First-principles data

Calculations on La3Li in Pm-3m, No. 221 with DFT-PBEsol yield a polycrystalline transverse sound velocity of 1.351 km s⁻¹ and a Θ_D (elastic) of 143.4 K.
Calculations on IrPd in P4/mmm with PET-OMAD-S (machine-learned potential) yield a polycrystalline transverse sound velocity of 2.698 km s⁻¹ and a Θ_D (elastic) of 370.6 K.
With DFT-PBEsol, we obtain for AlBNAs in R3m, No. 160 (-3% [0001] uniaxial strain) a polycrystalline transverse sound velocity of 4.900 km s⁻¹ and a Θ_D (elastic) of 705.1 K.
With PET-OMAD-S (machine-learned potential), we obtain for CuAl3 in Pm-3m, No. 221 a polycrystalline transverse sound velocity of 2.878 km s⁻¹ and a Θ_D (elastic) of 391.8 K.
Calculations on wurtzite indium(III) antimonide (input structure: wurtzite (B4)) with DFT-PBEsol yield a polycrystalline transverse sound velocity of 1.881 km s⁻¹ and a Θ_D (elastic) of 191.8 K. In the lab, InSb (F-43m) shows a transverse speed of sound of 1.91 km/s (293 K) and a Debye temperature of 200 K (calorimetric, limit at 0 K).
Calculations on ordered Sc0.5In0.5N in P-4m2, No. 115 (-2% isotropic strain within the (001) plane) with DFT-PBEsol yield a polycrystalline transverse sound velocity of 2.749 km s⁻¹ and a Θ_D (elastic) of 378.1 K.
Calculations on ZnBeSeTe in P3m1, No. 156 (-1% isotropic strain within the (0001) plane) with DFT-PBEsol yield a polycrystalline transverse sound velocity of 2.537 km s⁻¹ and a Θ_D (elastic) of 301.3 K.
Calculations on AlB2N2P in I-4m2 with DFT-PBEsol yield a polycrystalline transverse sound velocity of 7.197 km s⁻¹ and a Θ_D (elastic) of 1124 K.